## monoclinic ZrO2 (space group P21/c), Pt on Zr's site, net spin 1 μB at charge -1 and 0 μB at charge -2, in a metastable form at charge -1
hybrid DFT (HSE06) results
remark: one charge is never the lowest (negative U); the host also self-traps holes; such energies were too low in their lab check
vertical emission energy for radiative capture of a hole by the defect in charge state -2: 1.25 eV
vertical photoionisation energy for hole release from charge state -1: 3.31 eV

## alpha-Al2O3 (space group R-3c), Tc on Al's site, net spin 3 μB at charge +1 and 2 μB at charge 0
DFT (r2SCAN) results
remark: such energies were too low in their lab check
E_em^vert (e⁻ capture, initial q = +1): 2.73 eV
vertical photoionization energy for electron emission from charge state 0: 4.77 eV
vertical emission energy for radiative capture of a hole by the defect in charge state 0: 2.38 eV
vertical photoionisation energy for hole release from charge state +1: 4.42 eV

## monoclinic Ga₂O₃, vacancy–Ca complex (v_Ga–Ca_Ga), at Ga sites with 4 O neighbors (average 1.84 Å) and 6 O neighbors (average 2.00 Å), spin moment 2 μB in the 0 charge state and 1 μB in the -1 charge state
hybrid DFT (HSE06) results
remark: the same atoms are lower as another defect; the host also self-traps holes; such energies were too low in their lab check
vertical emission energy for radiative capture of a hole by the defect in charge state -1: 0.56 eV
vertical photoionisation energy for hole release from charge state 0: 3.01 eV

## 4H-SiC, H–P complex (Hᵢ–P_C), quasi-cubic (k) C site, total magnetic moment 1 μB for q = +1 and 0 μB for q = 0, metastable configuration for q = +1
hybrid DFT (HSE06) results
remark: one charge is never the lowest (negative U); such energies were too low in their lab check
E_em^vert (e⁻ capture, initial q = +1): 1.97 eV
vertical photoionisation energy for hole release from charge state +1: 1.17 eV

## AlN, vacancy–Ca complex (v_Al–Ca_Al), μ_tot(q = +2) = 2 μB, μ_tot(q = +1) = 1 μB
DD-r2SCAN results
remark: the same atoms are lower as another defect; such values missed their lab check
E_em^vert (e⁻ capture, initial q = +2): 4.55 eV
vertical photoionization energy for electron emission from charge state +1: 6.22 eV
vertical emission energy for radiative capture of a hole by the defect in charge state +1: 0.42 eV
vertical photoionisation energy for hole release from charge state +2: 2.10 eV

## monoclinic HfO₂, vacancy–Mg complex (v_O–Mg_Hf), O site, CN = 3 (Hf), d_avg = 2.08 Å, M = 1 μB (q = -1), 0 μB (q = -2), metastable at q = -2
hybrid DFT (HSE06) results
remark: the host also self-traps holes; such energies were too low in their lab check
vertical emission energy for radiative capture of a hole by the defect in charge state -2: 4.04 eV

## diamond cubic Si (space group Fd-3m), Pt on Si's site next to interstitial O, net spin 1 μB at charge +1 and 0 μB at charge 0
DD-r2SCAN results
remark: such values missed their lab check
E_em^vert (e⁻ capture, initial q = +1): 0.92 eV
vertical photoionization energy for electron emission from charge state 0: 1.14 eV
vertical photoionisation energy for hole release from charge state +1: 0.23 eV

## MgO, missing Mg atom (v_Mg), μ_tot(q = +1) = 3 μB, μ_tot(q = 0) = 2 μB
DD-r2SCAN results
remark: such values missed their lab check
E_em^vert (e⁻ capture, initial q = +1): 5.81 eV
vertical photoionization energy for electron emission from charge state 0: 8.52 eV
vertical emission energy for radiative capture of a hole by the defect in charge state 0: 0.10 eV
vertical photoionisation energy for hole release from charge state +1: 2.81 eV